DFT results

Crystal  Symmetry  Theory  Result
GaCd2KO4  I-42m, #121  r²SCAN  electron effective mass m* 0.23 m_e
IrLa5S4  I4/mmm, #139  r2SCAN+rVV10  lightness (L*) 58; CIELAB a* (+ red, − green) 3; CIELAB b* -4; CIELAB chroma C* 5
Al5Ni2  C2/c, #15  r²SCAN  E_f -0.42 eV per atom
Ta3C2  R-3m, #166  r²SCAN  density of states at the Fermi level 0.24 per eV per atom
Hf3UN4  R-3m, #166  r²SCAN  abs(m_spin) on U (SOC) 1.46 Bohr magnetons; total spin moment M_spin with spin–orbit coupling (SOC) 1.87 μB per formula unit
Ru2FeZr3  P4/mmm, #123  r²SCAN  maximum spin moment within an atomic sphere 1.49 Bohr magnetons
Pt2Au  I4/mmm  r²SCAN  ρλ along the worst axis 8.12 ×10⁻¹⁶ Ω m²
C34H32N2O4  P-1, #2  r2SCAN+rVV10  electron effective mass m* 12.00 m_e
C10H8Cl2N2O3S2Sb2  P-1, #2  r2SCAN+rVV10  occupation n_3p per S atom 4.2; occupied S 3p band centre relative to the VBM -2.45 eV; occupation n_3p per Cl atom 5.5; occupied Cl 3p band centre relative to the VBM -1.81 eV
AcBiAs2  Pm  r2SCAN+rVV10  electron density-of-states effective mass 0.55 m_e; effective density of states at the conduction band edge at room temperature 1e+19 cm⁻³; splitting between the lowest and second-lowest conduction bands 0.75 eV; effective hole mass 0.26 m_e; hole density-of-states effective mass 0.59 m_e; effective density of states in the valence band at room temperature 1.1e+19 cm⁻³
In4NiMg  I4/mcm, #140  r²SCAN  shear modulus G 24.4 GPa; E-modulus 64.8 GPa; Poisson's ratio ν 0.33; D_calc 7.08 g/cm3; modulus of hydrostatic compression 62.9 GPa; universal elastic anisotropy (A_U) 0.07
CuCo3(PO4)4  Pm  r2SCAN+U  logarithmic derivative of the magnetic moment with respect to volume 0.03; modulus of hydrostatic compression 43.2 GPa
ordered ZnSe0.5S0.5  R3m, #160  r²SCAN  occupation n_3d per Zn atom 10; occupied Zn 3d band centre relative to the VBM -6.44 eV; occupation n_4p per Se atom 5.2; occupied Se 4p band centre relative to the VBM -2.46 eV; occupation n_3p per S atom 5.2; occupied S 3p band centre relative to the VBM -2.97 eV
Zn2ScSi2  C2/m, #12  r²SCAN  ρλ along the worst axis 34.8 ×10⁻¹⁶ Ω m²
C10H8Br2N2Pb  C2/c  r2SCAN+rVV10 shifted to the HSE06 gap  refractive index extrapolated to infinite wavelength 1.93; high-frequency dielectric constant 3.71; refractive index at 589 nm 2.01; optical anisotropy Δn in the long-wavelength limit 0.322; birefringence at 589 nm 0.378; direct absorption onset at α = 1 μm⁻¹ 3.10 eV
GaZnCo2  P4/mmm, #123  r²SCAN  occupation n_3d per Co atom 8.0; Co 3d-band center vs. E_F (occupied states) -1.66 eV; occupation n_3d per Zn atom 9.9; Zn 3d-band center vs. E_F (occupied states) -7.17 eV; occupation n_4s per Ga atom 1.2; Ga 4s-band center vs. E_F (occupied states) -7.45 eV